Calculated properties

Formula  Case  Theory  Remark  Result
isolated Zr atom on defective free-standing ML InSe (one V_Se, upper face)  -  HSE06+rVV10 on r2SCAN+rVV10 geometries  not checked against measurements; from below, a trap on the path costs more to leave; leaving the opening costs more  barrier to pass through the sheet from where it lands (from above) 0.77 eV; barrier to pass through the sheet from where it lands (from below) 0.56 eV
one Y atom on an unsupported 1H-MoS₂ monolayer in which a single Mo is replaced with Re  -  rev-vdW-DF2 on r2SCAN+rVV10 geometries  not checked against measurements; a trap on the path costs more to leave  barrier to pass through the sheet from where it lands 3.64 eV
single Re atom on free-standing monolayer 1H-MoSe₂ with a V_MoSe6 vacancy complex (one Mo and its six Se neighbours missing)  -  RPBE on r2SCAN+rVV10 geometries  not checked against measurements; the empty opening is metastable; a trap on the path costs more to leave; leaving the opening costs more  barrier to pass through the sheet from where it lands 0.76 eV
Sc adatom on a free-standing 1T-TiS₂ monolayer with a nearest-neighbour S divacancy across the layer, one vacancy in the top and one in the bottom face  -  r2SCAN+rVV10  not checked against measurements; the empty opening is metastable; assumes that the spin changes freely  barrier to pass through the sheet from where it lands 0.93 eV
individual V atom on a free-standing 1H-MoSe₂ monolayer in which O occupies one Se site of the upper Se plane  -  rev-vdW-DF2 on r2SCAN+rVV10 geometries  not checked against measurements; a trap on the path costs more to leave; assumes that the spin changes freely  barrier to pass through the sheet from where it lands (from above) 1.42 eV; barrier to pass through the sheet from where it lands (from below) 1.06 eV
individual Ca atom on a free-standing 1H-TaS₂ monolayer in which O occupies one S site of the upper S plane  -  rev-vdW-DF2  not checked against measurements  barrier to pass through the sheet from where it lands (from above) 5.37 eV; barrier to pass through the sheet from where it lands (from below) 4.90 eV
one Br atom on free-standing single-layer 1H-WS₂ with an opposite-face S divacancy of minimal separation  -  HSE06-D3(BJ) on r2SCAN+rVV10 geometries  r2SCAN+rVV10 missed the one such barrier measured; bonds of the sheet break open; new bonds form within the sheet; an electronic state is unsure; the atom probably desorbs more easily than it passes; partly strain, at r2SCAN+rVV10's lattice constant  barrier to pass through the sheet from where it lands 4.39 eV
one Na atom on free-standing pristine monolayer 1H-WSe2, at 4% biaxial tension  -  rev-vdW-DF2 on r2SCAN+rVV10 geometries  not checked against measurements  barrier to pass through the sheet from where it lands 4.07 eV
one Ir atom on substrate-free graphene with a hexagonal six-atom vacancy whose 6 undercoordinated edge atoms are exchanged for O  -  rev-vdW-DF2 on r2SCAN+rVV10 geometries  not checked against measurements; a trap on the path costs more to leave; assumes that the spin changes freely  barrier to pass through the sheet from where it lands 1.82 eV
single Fe atom on free-standing monolayer 1H-MoSe₂ with a V_MoSe6 vacancy complex (one Mo and its six Se neighbours missing)  -  HSE06+rVV10 on r2SCAN+rVV10 geometries  not checked against measurements; the empty opening is metastable; a trap on the path costs more to leave; assumes that the spin changes freely; leaving the opening costs more  barrier to pass through the sheet from where it lands 0.04 eV
one O atom on free-standing monolayer h-BN with a 21.8° tilt boundary of pentagons and heptagons, with B-B bonds  the relaxed defect's two sides differ, and one is called the upper  rev-vdW-DF2 on r2SCAN+rVV10 geometries  r2SCAN+rVV10 missed the one such barrier measured; bonds of the sheet break open; only between two bound sites, not for getting free; leaving the opening costs more; partly strain, at r2SCAN+rVV10's lattice constant  barrier to pass through the sheet from where it lands (from above) 2.19 eV; barrier to pass through the sheet from where it lands (from below) 1.15 eV
single Cd atom on freestanding 1T-HfS₂ monolayer with one S vacancy in the top S layer  -  rev-vdW-DF2 on r2SCAN+rVV10 geometries  not checked against measurements  barrier to pass through the sheet from where it lands (from above) 3.59 eV; barrier to pass through the sheet from where it lands (from below) 2.78 eV
one Br atom on unsupported pristine monolayer MoS₂ in the 1H phase  -  RPBE-D3(0) on r2SCAN+rVV10 geometries  r2SCAN+rVV10 missed the one such barrier measured; bonds of the sheet break open; new bonds form within the sheet; the top may be in a higher spin state; the atom probably desorbs more easily than it passes; partly strain, at r2SCAN+rVV10's lattice constant  barrier to pass through the sheet from where it lands 8.88 eV
Re/1H-WSe₂ free-standing monolayer with two adjacent top-face Se monovacancies (one Re atom)  -  rev-vdW-DF2 on r2SCAN+rVV10 geometries  not checked against measurements; assumes that the spin changes freely; leaving the opening costs more  barrier to pass through the sheet from where it lands (from above) 1.38 eV; barrier to pass through the sheet from where it lands (from below) 1.08 eV
Cs adatom on free-standing 1H-WS₂ monolayer with a WS_3 vacancy cut from the upper face, one W removed with three of its S neighbours  -  r2SCAN+rVV10  not checked against measurements  barrier to pass through the sheet from where it lands (from above) 5.41 eV; barrier to pass through the sheet from where it lands (from below) 5.42 eV
one Re atom on free-standing monolayer 1H-MoS2 with Re in place of one Mo  -  rev-vdW-DF2 on r2SCAN+rVV10 geometries  not checked against measurements; assumes that the spin changes freely  barrier to pass through the sheet from where it lands 2.77 eV
one C atom on free-standing monolayer 1H-WSe2 with one Se vacancy in the upper face  -  r2SCAN+rVV10  r2SCAN+rVV10 missed the one such barrier measured; bonds of the sheet break open; only between two bound sites, not for getting free  barrier to pass through the sheet from where it lands (from above) 5.09 eV; barrier to pass through the sheet from where it lands (from below) 0.77 eV
one Si atom on free-standing graphene with a trivacancy  -  RPBE-D3(0) on r2SCAN+rVV10 geometries  r2SCAN+rVV10 missed the one such barrier measured; bonds of the sheet break open; the top is no saddle, but the path's highest minimum; only between two bound sites, not for getting free; leaving the opening costs more; partly strain, at r2SCAN+rVV10's lattice constant  barrier to pass through the sheet from where it lands 0.00 eV
one O atom on free-standing graphene with a divacancy whose 4 rim atoms are replaced by O  -  RPBE-D3(0) on r2SCAN+rVV10 geometries  r2SCAN+rVV10 missed the one such barrier measured; bonds of the sheet break open; a lower site may be missing; only between two bound sites, not for getting free; changing places with one of the sheet's atoms may be far easier; changing places with one of the sheet's atoms is probably far easier; partly strain, at r2SCAN+rVV10's lattice constant  barrier to pass through the sheet from where it lands 1.13 eV
single Ca adatom on freestanding monolayer graphene with a divacancy edged by 4 alternating N and O dopants  -  r2SCAN+rVV10  not checked against measurements; leaving the opening costs more  barrier to pass through the sheet from where it lands 1.40 eV
single Fe atom on freestanding graphene with a H-terminated four-atom hole (one C and its three neighbours), one H on each of 6 rim atoms  -  HSE06+rVV10 on r2SCAN+rVV10 geometries  not checked against measurements; leaving the opening costs more  barrier to pass through the sheet from where it lands 0.88 eV
one Cd atom on free-standing monolayer 1H-MoSe2 with O in place of one Se of the upper face  -  r2SCAN+rVV10  not checked against measurements  barrier to pass through the sheet from where it lands (from above) 4.96 eV; barrier to pass through the sheet from where it lands (from below) 4.68 eV
Pb adatom on a free-standing 1H-WSe₂ monolayer with two neighbouring V_Se2 column vacancies, top and bottom Se missing in each  -  r2SCAN+rVV10  not checked against measurements; leaving the opening costs more  barrier to pass through the sheet from where it lands 2.27 eV
single Ca atom on freestanding 1T-HfS₂ monolayer with one S vacancy in the top S layer  -  RPBE on r2SCAN+rVV10 geometries  not checked against measurements; assumes that the spin changes freely  barrier to pass through the sheet from where it lands (from above) 2.71 eV; barrier to pass through the sheet from where it lands (from below) 2.46 eV
one Cs atom on free-standing monolayer GaSe with one Se vacancy in the upper face  -  RPBE on r2SCAN+rVV10 geometries  not checked against measurements; may not be converged  barrier to pass through the sheet from where it lands (from above) 4.65 eV; barrier to pass through the sheet from where it lands (from below) 4.59 eV
one Cl atom on free-standing single-layer 1H-WSe₂ with an opposite-face Se divacancy of minimal separation  -  RPBE-D3(0) on r2SCAN+rVV10 geometries  r2SCAN+rVV10 missed the one such barrier measured; bonds of the sheet break open; partly strain, at r2SCAN+rVV10's lattice constant  barrier to pass through the sheet from where it lands 3.20 eV; energy relative to the free atom (at the transition state for passing through) 0.42 eV; energy relative to ½ Cl2 (at the transition state for passing through) 1.72 eV; energy relative to an adatom on the pristine sheet (at the transition state for passing through) 1.47 eV
one F atom on free-standing graphene with a six-atom hole (one ring) whose 6 rim atoms each carry one F  -  rev-vdW-DF2 on r2SCAN+rVV10 geometries  r2SCAN+rVV10 missed the one such barrier measured; the atom probably desorbs more easily than it passes; changing places with one of the sheet's atoms may be far easier; changing places with one of the sheet's atoms is probably far easier; partly strain, at r2SCAN+rVV10's lattice constant  barrier to pass through the sheet from where it lands 2.50 eV
one gallium atom on an unsupported 1H-phase MoTe₂ monolayer with one tellurium vacancy on the upper side  -  r2SCAN+rVV10  not checked against measurements  barrier to pass through the sheet from where it lands (from above) 3.46 eV; barrier to pass through the sheet from where it lands (from below) 1.79 eV
one Ga atom on free-standing monolayer 1T-ZrS2 with two S vacancies, one in each face and as close as they can be  -  RPBE on r2SCAN+rVV10 geometries  not checked against measurements; may not be converged; the empty opening is metastable; assumes that the spin changes freely  barrier to pass through the sheet from where it lands 0.82 eV
one titanium atom on an unsupported 1H-phase MoTe₂ monolayer with one tellurium vacancy on the upper side  -  r2SCAN+rVV10  not checked against measurements; from below, a trap on the path costs more to leave; leaving the opening costs more  barrier to pass through the sheet from where it lands (from above) 3.29 eV; barrier to pass through the sheet from where it lands (from below) 0.13 eV
isolated Mg atom on substrate-free 1H-MoTe₂ single layer with a through-thickness Te divacancy, one Te atom missing from each face at the same lateral site  -  RPBE on r2SCAN+rVV10 geometries  not checked against measurements; may not be converged; assumes that the spin changes freely; leaving the opening costs more  barrier to pass through the sheet from where it lands 0.85 eV
one Cl atom on free-standing monolayer h-BN with a single B vacancy whose 3 rim atoms are replaced by O  -  r2SCAN+rVV10  r2SCAN+rVV10 missed the one such barrier measured; bonds of the sheet break open; the atom probably desorbs more easily than it passes  barrier to pass through the sheet from where it lands 3.47 eV